DFT results

1. rhombohedral Ge2Hf3C3Sn2 (#160): optB88-vdW average DOS within approximately ±0.2 eV of the Fermi level 0.291 states/eV per atom
2. trigonal Ti2Mo2CN3 (#156), -1.5% axial strain in the [0001] direction: optB88-vdW (remark: doubtful) average DOS within approximately ±0.2 eV of the Fermi level 0.625 states/eV per atom, spin polarization near EF -9.98 %, maximum spin magnetic moment on a single atom 0.461 Bohr magnetons
3. orthorhombic TaNb2WC4 (#25), biaxially strained by +1.5% in the (001) plane: DFT (PBE) average DOS within approximately ±0.2 eV of the Fermi level 0.652 states/eV per atom
4. CdI2-type NiTe2, biaxially strained by -1.5% in the (10-10) plane: DFT-LDA average DOS within approximately ±0.2 eV of the Fermi level 0.525 states/eV per atom, mean Fermi velocity ⟨vF⟩ 6.252 10⁵ m/s, E(ε) − E(0) 3.835 meV atom⁻¹, mean in-plane stress σ∥ (positive = tensile) -1.966 GPa
5. orthorhombic AuIn4 (#68), biaxially strained by +2% in the (010) plane: DFT (PBEsol) average DOS within approximately ±0.2 eV of the Fermi level 0.394 states/eV per atom, mean in-plane stress σ∥ (positive = tensile) 1.168 GPa
6. rhombohedral InNbO2 (#166): DFT (PBE) average DOS within approximately ±0.2 eV of the Fermi level 0.593 states/eV per atom, mean Fermi velocity ⟨vF⟩ 4.548 10⁵ m/s
7. SnSTe, freestanding sheet: DFT (PBEsol) average DOS within approximately ±0.2 eV of the Fermi level 0.283 states/eV per atom
8. α-NiS (#194), biaxially strained by +2.4% in the (11-20) plane: DFT (PBE) average DOS within approximately ±0.2 eV of the Fermi level 0.610 states/eV per atom